When an isolated CO2 molecule on a freestanding monolayer of hexagonal BN with a four-atom nanopore (one nitrogen atom and its three neighbors missing) whose 6 rim atoms are replaced by oxygen (in the physisorbed state) is calculated with r2SCAN+rVV10, the distance of its centre of mass from the sheet's mid-plane is 2.47 Å, the lateral distance of its centre of mass from the defect's centre is 0.76 Å, the acute angle between the molecule's axis and the sheet's normal is 79 degrees, the Bader charge of the molecule is -0.01 e, the shortest distance from the molecule's O to the sheet's B is 2.93 Å and the shortest distance from the molecule's O to the sheet's O is 3.03 Å.

When one CO molecule on free-standing single-layer graphene with one N-substituted nanopore (six C atoms of one ring removed, 6 edge C → N) (at the saddle point for passage through the sheet) is calculated with r2SCAN+rVV10, the distance of its centre of mass from the sheet's mid-plane is 0.29 Å, the lateral distance of its centre of mass from the defect's centre is 0.00 Å, the acute angle between the line from the molecule's O to its C and the sheet's normal is 1 degrees, the Bader charge of the molecule is -0.02 e, the shortest distance from the molecule's O to the sheet's N is 2.86 Å and the O-C bond length in the molecule is 1.130 Å.

We ran r2SCAN+rVV10 on an isolated H2S molecule on defect-free, free-standing hexagonal bilayer SiO2 (at the saddle point for passage through the sheet) and found that its distance of its centre of mass from the sheet's mid-plane is 2.18 Å, its angle between the line from the molecule's S to the mean of its H and the normal that points away from the sheet is 99 degrees, its Bader charge of the molecule is 0.04 e, its shortest distance from the molecule's H to the sheet's O is 2.07 Å, its shortest distance from the molecule's H to the sheet's Si is 2.62 Å and its shortest distance from the molecule's S to the sheet's Si is 3.03 Å.